Within PBE+D3(BJ), ClSbV (P3m1) (lattice parameters set to TaSbCl values) is found to have a mean Fermi velocity ⟨v_F⟩ of 1.942 10⁵ m/s and a maximum local spin moment of 0.947 μB.

ordered CsBa1.5Sr1.5 (R3m) (under uniaxial strain of +2% in the [0001] direction, other dimensions fixed) was studied in PBE, where its ⟨d_NN⟩ equals 4.429 Å, its distance from cesium to the closest atom in its first coordination shell equals 4.428 Å and its maximum distance from Cs to its first-shell neighbors equals 4.562 Å.